At the PBEsol level, AgCd [Pm-3m, cubic] shows a density of states within about 0.2 eV of the Fermi level of 0.254 states/eV per atom and a mean Fermi velocity of 15.13 10⁵ m/s.
At the LDA level, the (010) surface of NbWMo [Fmm2] (11.2 Å film) shows a mean distance to the nearest neighbour of 2.687 Å, a distance between the film's outermost nuclei of 9.011 Å and a shortest distance between two atoms of 2.651 Å.
According to PBE, a neutral N vacancy defect (next to 6 Hf) in Hf3Zr2N5 [R-3m, rhombohedral] (30-atom cell) has a density of states within about 0.4 eV of the Fermi level of 0.324 states/eV per atom.
At the PBE level, niobium oxide arsenate (NbAsO5) [P4/nmm, tetragonal] shows a bulk modulus of 78 GPa.
At the PBEsol level, a (100)-oriented TiW4 surface [C2/m, monoclinic] (12.8 Å film) shows a surface energy of 3.7 J/m2.
According to PBEsol, the (100) surface plane of zirconia (ZrO2) [P42/nmc, tetragonal] (3.6 Å film) has a mean distance to the nearest neighbour of 1.980 Å, a distance between the film's outermost nuclei of 1.884 Å and a shortest distance between two atoms of 1.980 Å.
At the PBEsol level, a (11-20)-oriented In2NAs surface [P3m1, trigonal] (7.7 Å film) shows an ionization potential of 4.9 eV.
According to LDA, substitutional Sb on the Te site in Mg4S3Te [P3m1, trigonal] (1 in 4) (remark: doubtful: it includes the strain energy of another functional's geometry) has a substitution energy of 1.8 eV.